Simulation summary

| Compound | Space group | Case | Functional | Remark | Result |
|---|---|---|---|---|---|
| AlBN2 | P-4m2, #115 | (100) surface plane, thickness t = 7.0 Å | TASK | - | ionization potential (IP) 5.47 eV |
| Ti3S5Te | P3m1, #156 | neutral S monovacancy (site 5 of 5), simulation box of 36 atoms | HISS | - | DOS within ~0.4 eV of EF 0.276 states/eV per atom |
| BiZrHf | I4mm, #107 | (100) surface plane, thickness t = 11.2 Å | HSEsol+SOC | - | work function Φ 3.77 eV |
| Sr3In11 | C2/m | Pb substituting for In (10-fold site), 1 in 22 | PBEsol | - | DOS within ~0.4 eV of EF 0.391 states/eV per atom |
| RhLaSiN | P4/nmm, #129 | (100) surface plane, thickness t = 5.9 Å | HSE06 | - | calculated E_gap 0.00 eV |
| Ga4CoSc5 | P4/mmm, #123 | (110) surface plane, thickness t = 9.1 Å | HSE06 | - | work function Φ 3.84 eV |
| MoTiN | P4/nmm, #129 | - | PET-MAD-S 1.6 (machine-learned potential) | - | ΔEf -1.25 eV/atom |
| SnCd2Pb2Se5 | R-3m, #166 | (11-20) surface plane, thickness t = 8.4 Å | SCAN | doubtful: it includes the strain energy of another functional's geometry | surface energy σ 0.27 J/m^2 |
| AlGaCu | P4/nmm, #129 | neutral Ga monovacancy, simulation box of 24 atoms | LDA | - | DOS within ~0.4 eV of EF 0.338 states/eV per atom |
| zinc-blende InSb | F-43m | Co substituting for In, 1 in 16 | r2SCAN | doubtful | substitutional energy 1.62 eV |
| CuK6Si2O8 | P-1, #2 | - | TASK | - | maximum spin magnetic moment on a single atom 0.573 μ_B |
| SnFe8 | I4/mmm, #139 | (101) surface plane, thickness t = 12.9 Å | r2SCAN | - | work function Φ 3.86 eV |
| BaCaZn | C2/m | - | HSE06 | doubtful: it includes the strain energy of another functional's geometry | ΔEf -0.09 eV/atom |
| ordered Sn0.2Ge0.8S0.8Te0.2 | R3m, #160 | - | PBEsol | - | ΔEf -0.25 eV/atom |
| UCs2O4 | I4/mmm, #139 | (100) surface plane, thickness t = 4.4 Å | HSEsol | - | ionization potential (IP) 4.53 eV |
| Pt7Pd2 | P-31m | (0001) surface, 13.5 Å film | HSE06 | - | calculated E_gap 0.00 eV |
| Sn2Ge5 | P1, #1 | neutral Ge-on-Sn antisite defect (site 2 of 4), 28-atom cell, Sn-rich growth conditions | PBEsol | - | defect formation enthalpy ΔHf -0.08 eV |
| rhombohedral CaUO4 | - | neutral F at an interstitial site, simulation box of 24 atoms | M06-SX | - | calculated widest DOS gap near the Fermi level EF 3.060 eV; calculated E_LUMO − E_HOMO 0.945 eV; total magnetization of the cell 1 μ_B; maximum spin magnetic moment on a single atom 0.565 μ_B |
| Co2MgB2 | I4/mmm, #139 | (100) surface plane, thickness t = 6.9 Å | SCAN+rVV10 | - | work function Φ 4.55 eV |
| InSbSnS | R3m, #160 | Ga incorporated on the In sublattice, 1 of 8 replaced | r²SCAN+SOC | doubtful: it includes the strain energy of another functional's geometry | substitutional energy 0.19 eV |
| W | - | substitutional Pt impurity, 1 of 32 replaced | SOGGA11 | - | DOS within ~0.4 eV of EF 0.536 states/eV per atom |
| AlMoSb | - | (100)-cut slab, thickness of about 9 Å, with substitution of the outermost Al by Tl | LDA | - | work function Φ 4.14 eV |
| HfNH | F-43m, #216 | (110) surface plane, thickness t = 5.2 Å | HSE06 | - | calculated E_gap 2.19 eV |
| MoZr2B6 | P6/mmm, #191 | (10-10) surface plane, thickness t = 18.6 Å | HSE06 | doubtful: it includes the strain energy of another functional's geometry | surface energy σ 2.91 J/m^2 |
| Pb2Al2PdNi | P-4m2, #115 | - | EAM (force field) | - | volume 22.7 Å3/atom |
| SnKFI2 | P21/m, #11 | nanosheet, 1L | r²SCAN+rVV10 | - | electron effective mass 0.39 m_e |
| ordered W0.25Mo0.75S1.5Te0.5 | Pm, #6 | Fe incorporated on the Mo sublattice (site 1 of 3), 1 of 6 replaced | rVV10 | - | calculated E_LUMO − E_HOMO 0.000 eV |
| Ruddlesden-Popper Ba2SnO4 | I4/mmm | Ca substituting for Sn, 1 in 5 | r2SCAN | - | total magnetization of the cell 2 μ_B; maximum spin magnetic moment on a single atom 0.408 μ_B |
| Cu4Au5Mg | P4/mmm, #123 | - | r²SCAN-L | - | DOS within ~0.4 eV of EF 0.283 states/eV per atom |
| CoTeO3 | Pnma, #62 | (001) surface plane, thickness t = 10.5 Å | PBEsol | not the ground state | surface energy σ 0.63 J/m^2 |
| MnFe2Co | - | (11-20) film, about 7 Å thick, with Ni for the outermost Mn | r2SCAN | - | DOS within ~0.2 eV of EF 0.889 states/eV per atom; spin polarization ratio near the Fermi energy -56.90 %; maximum spin magnetic moment on a single atom 3.020 μ_B |
| CoFe6 | R-3, #148 | (11-20) surface plane, thickness t = 5.2 Å | LDA | - | calculated E_gap 0.00 eV |